Calculated properties

- 4H-CSi, Pd incorporated on the Si sublattice (Pd<sub>Si</sub>), at the h site of Si, total magnetic moment 3 μ_B for q = -1 and 2 μ_B for q = -2: HISS (remark: such values missed their lab check) E<sub>em</sub> for electron capture at q = -1 (vertical, if radiative) 0.54 eV, vertical optical transition energy for electron ionization at q = -2 1.12 eV, vertical optical emission energy, defect to valence band, charge -2 before capture 2.56 eV, vertical photoionisation energy for hole release from charge state -1 3.14 eV
- monoclinic O<sub>2</sub>Zr, Ge incorporated on the Zr sublattice (Ge<sub>Zr</sub>), total spin moment of 1 μB in the -1 charge state and 0 μB in the -2 charge state: HISS (remark: one charge is never the lowest (negative U); such values missed their lab check) E<sub>em</sub> for electron capture at q = -1 (vertical, if radiative) 0.72 eV, vertical optical transition energy for electron ionization at q = -2 3.26 eV
- monoclinic HfO<sub>2</sub>, Cd incorporated on the Hf sublattice (Cd<sub>Hf</sub>), total spin moment of 1 μB in the -1 charge state and 0 μB in the -2 charge state: DFT-r2SCAN (remark: one charge is never the lowest (negative U); such energies were too low in their lab check) E<sub>em</sub> for electron capture at q = -1 (vertical, if radiative) 3.24 eV
- GaInO<sub>4</sub>Zn [#10], W incorporated on the Ga sublattice (W<sub>Ga</sub>), ordered cations, spin moment of 0 μB in the +3 charge state and 1 μB in the +2 charge state: HISS (remark: such values missed their lab check) E<sub>em</sub> for electron capture at q = +3 (vertical, if radiative) 0.26 eV, vertical optical transition energy for electron ionization at q = +2 2.64 eV, vertical optical emission energy, defect to valence band, charge +2 before capture 1.41 eV, vertical photoionisation energy for hole release from charge state +3 3.78 eV
- diamond cubic Si, Cu at a substitutional site (Cu<sub>Si</sub>), total spin moment of 0 μB in the -1 charge state and 1 μB in the -2 charge state: HISS (remark: the spin is unsure; a lower electronic state was found; such values missed their lab check) E<sub>em</sub> for electron capture at q = -1 (vertical, if radiative) 0.20 eV, vertical optical transition energy for electron ionization at q = -2 0.56 eV, vertical optical emission energy, defect to valence band, charge -2 before capture 0.86 eV, vertical photoionisation energy for hole release from charge state -1 1.23 eV
- beta-N<sub>4</sub>Si<sub>3</sub> [#176], interstitial Si (Si<sub>i</sub>), total spin moment of 1 μB in the -1 charge state and 0 μB in the -2 charge state: DFT-HSE06 (remark: such energies were too low in their lab check) E<sub>em</sub> for electron capture at q = -1 (vertical, if radiative) 0.27 eV, vertical optical transition energy for electron ionization at q = -2 2.77 eV, vertical optical emission energy, defect to valence band, charge -2 before capture 2.99 eV, vertical photoionisation energy for hole release from charge state -1 5.50 eV
- wurtzite GaN [#186], W in an interstitial position (W<sub>i</sub>), net spin moment: 1 μB for charge +3, 2 μB for charge +2, metastable defect configuration for charge +3: HISS (remark: such values missed their lab check) E<sub>em</sub> for electron capture at q = +3 (vertical, if radiative) 1.71 eV, vertical optical transition energy for electron ionization at q = +2 3.09 eV, vertical optical emission energy, defect to valence band, charge +2 before capture 0.96 eV, vertical photoionisation energy for hole release from charge state +3 2.34 eV
- β-Ga2O3 [C2/m], C on O's site, on the O site with 4 Ga neighbours at a mean 2.01 Å, net spin 1 μB at charge -1 and 0 μB at charge -2, in a metastable form at charge -1: HISS (remark: the host also self-traps holes; such values missed their lab check) vertical optical emission energy, defect to valence band, charge -2 before capture 2.82 eV, vertical photoionisation energy for hole release from charge state -1 5.29 eV